Dy on La's site in La2SiO5 (P21/c) (site 4e at 0.01 0.12 0.23, in the growth that favours it most) was studied in r2SCAN with HSE06 band edges (remark: further charges may be stable), where its E_f(q = +2, E_F = E_VBM) equals -1.14 eV, its E_f(q = +1, E_F = E_VBM) equals -0.61 eV and its E_f(q = 0, E_F = E_VBM) equals 0.21 eV.